We ran transition-state theory on HSE06-D3(BJ)//r²SCAN+rVV10 on the reaction MoOF3* + H2 → MoHF3(OH)* on amorphous HfO2 at 6.7 OH per nm² with surface O-MoOF3* formed via O-H* + MoOF4 → O-MoOF3* + HF (supercell area 1.19 nm², p_gas = 10 Pa) (remark: not checked against measurements; one patch of a glass that a learned potential made; the precursor's own reaction is doubtful; with estimated vibrations) and found that its log10[k(250 °C)/s⁻¹] for the adsorbed precursor state reacting is -6.9.

We ran transition-state theory on optB88-vdW//r²SCAN+rVV10 on the reaction OMe* + RuO4 → RuO4(OMe)* (bound by one of its O in the place of that OMe) on OCH3-functionalized α-cristobalite SiO2(101) (4.9 groups nm⁻²) (supercell area 1.63 nm², p_gas = 10 Pa) (remark: r2SCAN+rVV10 missed its lab check on sticking probabilities; with estimated vibrations) and found that its log10[k(250 °C)/s⁻¹] for the adsorbed precursor state reacting is -0.4.